DFT results

solid Ti(C7H10FSi)Cl3 (C7H10FSi has SMILES C[Si](C)(F)[c-]1cccc1), molecular crystal, space group P-1, 4 formula units per primitive cell; rev-vdW-DF2; mean Ti-Cl bond length: 2.238 Å; mean Ti-C bond length: 2.355 Å; shortest intermolecular Cl-H contact: 2.75 Å; shortest intermolecular F-H contact: 2.43 Å; shortest intermolecular Cl-Cl contact: 3.43 Å; shortest intermolecular Ti-Cl contact: 4.28 Å
solid Ti(C5Me5)(C5H7N2)Cl2 (C5H7N2 has SMILES Cc1cc(C)[n-]n1), molecular crystal, space group P-1, 2 formula units per primitive cell; rev-vdW-DF2; mean Ti-Cl bond length: 2.304 Å; mean Ti-N bond length: 2.034 Å; mean Ti-C bond length: 2.369 Å; shortest intermolecular Cl-H contact: 2.76 Å; shortest intermolecular C-H contact: 2.76 Å; shortest intermolecular C-C contact: 3.34 Å
solid Ti(C5H5)(C3H3N2)Cl2 (C3H3N2 has SMILES c1cn[n-]c1), molecular crystal, space group Pbca, 8 formula units per primitive cell; rev-vdW-DF2; mean Ti-Cl bond length: 2.297 Å; mean Ti-N bond length: 2.034 Å; mean Ti-C bond length: 2.361 Å; shortest intermolecular C-C contact: 3.25 Å; shortest intermolecular Cl-H contact: 2.76 Å; shortest intermolecular C-H contact: 2.73 Å
bulk solid Ti(C5H5)Cl3, molecular crystal, space group P21/m, 2 formula units per primitive cell; rev-vdW-DF2; mean Ti-Cl bond length: 2.239 Å; mean Ti-C bond length: 2.353 Å; shortest intermolecular Cl-H contact: 2.68 Å; shortest intermolecular Cl-C contact: 3.47 Å; shortest intermolecular Cl-Cl contact: 3.61 Å; shortest intermolecular Ti-Cl contact: 4.39 Å
solid Ti(C11H21Si2)(C5H4SiMe3)Cl2 (C11H21Si2 has SMILES C[Si](C)(C)c1cc[c-]([Si](C)(C)C)c1, C5H4SiMe3 has SMILES C[Si](C)(C)c1cc[cH-]c1), molecular crystal, space group P21/c, 4 formula units per primitive cell; rev-vdW-DF2; mean Ti-Cl bond length: 2.363 Å; mean Ti-C bond length: 2.406 Å; shortest intermolecular H-H contact: 2.12 Å; shortest intermolecular C-H contact: 2.72 Å; shortest intermolecular Cl-H contact: 2.77 Å; shortest intermolecular Ti-C contact: 4.37 Å